First-principles data

We ran r2SCAN+U on Pb2MnF6 (I4/mmm) and found that its enthalpy of formation is -2.7 eV atom⁻¹. When NbMnC2 (niobium manganese carbide) (P-6m2) is calculated with PBE, the enthalpy of formation is 0.1 eV atom⁻¹. When Bi2Th3O7Se2 (P4/nmm) is calculated with r2SCAN+rVV10, the volume per atom is 18 Å³ per atom. When NiMnFe3VO8 (P-1) is calculated with r2SCAN+U, the net magnetization is 0.1 μB/atom. We ran r2SCAN on AgBa2ScO4 (silver barium scandium oxide) (P4/mmm) and found that its volume per atom is 18 Å³ per atom. When ScCo4B4 (scandium cobalt boride) (P4_2/nmc) is calculated with PBE, the net magnetization is 0.0 μB/atom. We ran r2SCAN on LaOsSi (lanthanum osmium silicide) (P4/nmm) and found that its ρ_calc is 9.07 g/cc, its E_hull (compound itself excluded from the hull) is -45 meV/atom, its cohesive energy is 6.28 eV atom⁻¹ and its DOS at the Fermi level is 0.72 per eV per atom. We ran HSEsol on AlBAs2 (I-42d) and found that its volume per atom is 18 Å³ per atom. We ran r2SCAN+U+rVV10 on Ruddlesden-Popper Sr3Fe2O6 and found that its ρ_calc is 5.19 g/cc and its E_hull (compound itself excluded from the hull) is -23 meV/atom. We ran HSE06 on CuB9N9I (P3) and found that its theoretical energy band gap is 3.1 eV. When AlMoO3 (aluminum molybdenum oxide) (R32) is calculated with r2SCAN+U, the volume per atom is 10 Å³ per atom. We ran r2SCAN on Na3In3Te2Se4 (R3m) and found that its ρ_calc is 5.20 g/cc, its E_hull (compound itself excluded from the hull) is 44 meV/atom and its cohesive energy is 2.97 eV atom⁻¹. We ran PBE on MgTa2B6 (magnesium tantalum boride) (P6/mmm) and found that its ρ_calc is 9.08 g/cc, its cohesive energy is 6.71 eV atom⁻¹ and its DOS at the Fermi level is 0.16 per eV per atom. We ran r2SCAN on Th3Co2Ga4Ge3 (Cmmm) and found that its ρ_calc is 9.30 g/cc, its cohesive energy is 4.76 eV atom⁻¹ and its DOS at the Fermi level is 0.602 per eV per atom. When HfZrPd intermetallic (P4/mbm) is calculated with PBE, the ρ_calc is 10.37 g/cc, the E_hull (compound itself excluded from the hull) is 43 meV/atom, the cohesive energy is 5.90 eV atom⁻¹ and the DOS at the Fermi level is 1.13 per eV per atom. We ran PBE on HfMo4Si3 (hafnium molybdenum silicide) (C2/m) and found that its theoretical energy band gap is 0.0 eV.